CoTaY (P4/nmm)
functional: r2SCAN meta-GGA
Im ε_inter at ħω = 0.5 eV: 24
Im ε_inter at ħω = 0.75 eV: 15
Im ε_inter at ħω = 1 eV: 12
Im ε_inter at ħω = 1.25 eV: 18
Im ε_inter at ħω = 1.5 eV: 24
Im ε_inter at ħω = 2 eV: 20

Ni3Si (I4/mmm)
functional: r2SCAN meta-GGA
Im ε_inter at ħω = 3 eV: 8.8
Im ε_inter at ħω = 5 eV: 8.5

CoRh3Ga2 (P4/mmm)
functional: r2SCAN meta-GGA
Im ε_inter at ħω = 0.5 eV: 48
Im ε_inter at ħω = 0.75 eV: 24
Im ε_inter at ħω = 1 eV: 24
Im ε_inter at ħω = 1.25 eV: 24
Im ε_inter at ħω = 1.5 eV: 21
Im ε_inter at ħω = 2 eV: 22

Al3MnRu4 (Pmmm)
functional: r2SCAN meta-GGA
Im ε_inter at ħω = 0.5 eV: 63
Im ε_inter at ħω = 0.75 eV: 39
Im ε_inter at ħω = 1 eV: 44
Im ε_inter at ħω = 1.25 eV: 34
Im ε_inter at ħω = 1.5 eV: 19
Im ε_inter at ħω = 2 eV: 12

Hf2NiZn (P4/mmm)
functional: r2SCAN meta-GGA
Im ε_inter at ħω = 0.5 eV: 61
Im ε_inter at ħω = 0.75 eV: 45
Im ε_inter at ħω = 1 eV: 33
Im ε_inter at ħω = 1.25 eV: 29
Im ε_inter at ħω = 1.5 eV: 22
Im ε_inter at ħω = 2 eV: 17

Cu5Ga7La (Imm2)
functional: r2SCAN meta-GGA
Im ε_inter at ħω = 0.5 eV: 100
Im ε_inter at ħω = 0.75 eV: 48
Im ε_inter at ħω = 1 eV: 40
Im ε_inter at ħω = 1.25 eV: 40
Im ε_inter at ħω = 1.5 eV: 41
Im ε_inter at ħω = 2 eV: 35

CuNiY (P-6m2)
functional: r2SCAN meta-GGA
Im ε_inter at ħω = 3 eV: 12
Im ε_inter at ħω = 5 eV: 4.8

AsCo2 (P-62m)
functional: r2SCAN meta-GGA
Im ε_inter at ħω = 3 eV: 15
Im ε_inter at ħω = 5 eV: 7.8

Sr2IrSi2 (C2/m)
functional: r2SCAN meta-GGA
Im ε_inter at ħω = 3 eV: 9.3
Im ε_inter at ħω = 5 eV: 6.5

IrPtBi4 (P2/m)
functional: r2SCAN+rVV10
Im ε_inter at ħω = 3 eV: 14
Im ε_inter at ħω = 5 eV: 5.8

Al3Pt4SnSr2 (P-4m2)
functional: r2SCAN meta-GGA
Im ε_inter at ħω = 3 eV: 5.2
Im ε_inter at ħω = 5 eV: 5.1

Bi2CNZr4 (P-3m1)
functional: r2SCAN meta-GGA
Im ε_inter at ħω = 0.5 eV: 47
Im ε_inter at ħω = 0.75 eV: 28
Im ε_inter at ħω = 1 eV: 35
Im ε_inter at ħω = 1.25 eV: 32
Im ε_inter at ħω = 1.5 eV: 23
Im ε_inter at ħω = 2 eV: 16

AlAuCu6 (P-6m2)
functional: r2SCAN meta-GGA
Im ε_inter at ħω = 3 eV: 6.7
Im ε_inter at ħω = 5 eV: 5.9

InMgNi (Fddd)
functional: r2SCAN meta-GGA
Im ε_inter at ħω = 0.5 eV: 94
Im ε_inter at ħω = 0.75 eV: 71
Im ε_inter at ħω = 1 eV: 42
Im ε_inter at ħω = 1.25 eV: 28
Im ε_inter at ħω = 1.5 eV: 21
Im ε_inter at ħω = 2 eV: 18

Cu4Zn3 (R-3)
functional: r2SCAN meta-GGA
Im ε_inter at ħω = 0.5 eV: 10
Im ε_inter at ħω = 0.75 eV: 3.1
Im ε_inter at ħω = 1 eV: 1.6
Im ε_inter at ħω = 1.25 eV: 1.0
Im ε_inter at ħω = 1.5 eV: 0.79
Im ε_inter at ħω = 2 eV: 0.64

AsPd4 (P-421c)
functional: r2SCAN meta-GGA
Im ε_inter at ħω = 0.5 eV: 101
Im ε_inter at ħω = 0.75 eV: 51
Im ε_inter at ħω = 1 eV: 41
Im ε_inter at ħω = 1.25 eV: 35
Im ε_inter at ħω = 1.5 eV: 30
Im ε_inter at ħω = 2 eV: 18

AlPt2Si (P21/m)
functional: r2SCAN meta-GGA
Im ε_inter at ħω = 3 eV: 9.7
Im ε_inter at ħω = 5 eV: 8.5

Al3Ba2Si (Pmm2)
functional: r2SCAN meta-GGA
Im ε_inter at ħω = 0.5 eV: 7.8
Im ε_inter at ħω = 0.75 eV: 8.1
Im ε_inter at ħω = 1 eV: 10
Im ε_inter at ħω = 1.25 eV: 13
Im ε_inter at ħω = 1.5 eV: 12
Im ε_inter at ħω = 2 eV: 13

SrAg2ZnSn (Imm2)
functional: r2SCAN meta-GGA
Im ε_inter at ħω = 0.5 eV: 21
Im ε_inter at ħω = 0.75 eV: 25
Im ε_inter at ħω = 1 eV: 29
Im ε_inter at ħω = 1.25 eV: 25
Im ε_inter at ħω = 1.5 eV: 30
Im ε_inter at ħω = 2 eV: 23

CaYbNi4Ge2 (P-6m2)
functional: r2SCAN meta-GGA
Im ε_inter at ħω = 3 eV: 7.6
Im ε_inter at ħω = 5 eV: 5.8

Cu2RuSc3 (Cmmm)
functional: r2SCAN meta-GGA
Im ε_inter at ħω = 0.5 eV: 82
Im ε_inter at ħω = 0.75 eV: 44
Im ε_inter at ħω = 1 eV: 22
Im ε_inter at ħω = 1.25 eV: 11
Im ε_inter at ħω = 1.5 eV: 7.6
Im ε_inter at ħω = 2 eV: 10

GaRh2Sc6 (Immm)
functional: r2SCAN meta-GGA
Im ε_inter at ħω = 0.5 eV: 55
Im ε_inter at ħω = 0.75 eV: 48
Im ε_inter at ħω = 1 eV: 42
Im ε_inter at ħω = 1.25 eV: 33
Im ε_inter at ħω = 1.5 eV: 27
Im ε_inter at ħω = 2 eV: 19

CaGa2In (P4/mmm)
functional: r2SCAN meta-GGA
Im ε_inter at ħω = 3 eV: 5.3
Im ε_inter at ħω = 5 eV: 3.7

Sb2Sc6Se3Sn (C2/m)
functional: r2SCAN meta-GGA
Im ε_inter at ħω = 0.5 eV: 8.2
Im ε_inter at ħω = 0.75 eV: 8.7
Im ε_inter at ħω = 1 eV: 9.1
Im ε_inter at ħω = 1.25 eV: 10
Im ε_inter at ħω = 1.5 eV: 11
Im ε_inter at ħω = 2 eV: 12